thermal ALD of Cu on Cu(111) from Cu(hfac)2, then HI, then H2 (doses: 10 Pa for 2 s then 100 Pa for 10 s then 100 Pa for 10 s, with 5 s purges, hfac: hexafluoroacetylacetonate) was studied in a mean-field microkinetic model on RPBE//rev-vdW-DF2 (worse than guessing on published processes) (remark: this model missed its lab check; the precursor already loosens a ligand as it lands; the model has no sink for the precursor's carbon, so any that stays limits growth; etching; that may be false, as this functional puts deposition too far uphill; etching may be this functional's error), where its net Cu growth per cycle (300 °C) equals -4.6 atoms/nm² and its net Cu growth per cycle (400 °C) equals -260 atoms/nm².